V2OF9 (P-1) by r²SCAN+U+rVV10 -> bulk modulus K 16 GPa
Mg5Te4S (I-4m2) by r²SCAN+rVV10 -> bulk modulus K 42 GPa
MoSb2O6 (P-1) by r²SCAN+rVV10 -> bulk modulus K 56 GPa
BiPtSbO6 (P312) by r²SCAN+rVV10 -> bulk modulus K 158 GPa
GeSb4Te4 (P-3m1) by r²SCAN+D4 -> bulk modulus K 33 GPa
calcium peroxide (CaO2) (C2/c) by r²SCAN+rVV10 -> bulk modulus K 107 GPa
Y2PtIn8 (P4/mmm) by r²SCAN -> bulk modulus K 70 GPa
ScZr3Os4 (Im-3m) by GGA-PBEsol -> bulk modulus K 218 GPa
Ni2InAs (Pmmn) by r²SCAN -> bulk modulus K 128 GPa
TlCu3S2 (C2/m) by r²SCAN -> bulk modulus K 50 GPa
B2AsP (I-42d) by r²SCAN -> bulk modulus K 155 GPa
Li4Ti4Ni5Ge5 (I-4) by r²SCAN -> bulk modulus K 129 GPa
Li3MgHf12N16 (C2/m) by r²SCAN -> bulk modulus K 250 GPa
Hf7C5Cl4 (P-3m1) by r²SCAN -> bulk modulus K 59 GPa
SrBiFeTiO6 (R3) by r²SCAN+U -> bulk modulus K 139 GPa
HgSb2 (Pna21) by r²SCAN -> bulk modulus K 36 GPa
Hf6CN3 (Pm) by r²SCAN -> bulk modulus K 211 GPa
GdMnFeO5 (Pbam) by r²SCAN -> bulk modulus K 184 GPa
NaSr2LuSi2O8 (P21/c) by r²SCAN -> bulk modulus K 94 GPa
CoAlB4 (Cmmm) by r²SCAN -> bulk modulus K 214 GPa
Sc2PdGe3 (P63/mmc) by r²SCAN -> bulk modulus K 103 GPa
HfTi2TaN4 (P-6m2) by r²SCAN -> bulk modulus K 300 GPa
AlHfTe3 (R-3) by r²SCAN -> bulk modulus K 21 GPa
MgCdSn2P4 (I-4) by r²SCAN+rVV10 -> bulk modulus K 66 GPa